DFT results

- Li4MnVAs3O12 [P1]: PBEsol+U magnetic moment 0.33 μB per atom
- Al7Ni2Co3Pt2 [P2/m], [010]–[100] shear strain: +3%: vdW-DF2 magnetic moment 0.17 μB per atom
- anti-ThCr2Si2-type BiGd2O2, [001]–[100] shear strain: +1.5%: r²SCAN magnetic moment 2.80 μB per atom
- Ti2ZrNbO8 [P422]: GGA-PBEsol magnetic moment 0.08 μB per atom